optB88-vdW//rev-vdW-DF2 gives CHOH on the (211) surface of rhodium precovered with 5.6 chlorine atoms per nm² (cell cross-section 1.07 nm^2) (remark: the same calculation in rev-vdW-DF2 missed its lab check on clean surfaces) a formation energy relative to CH4(g), H2O(g) and H2(g) of 1.18 eV.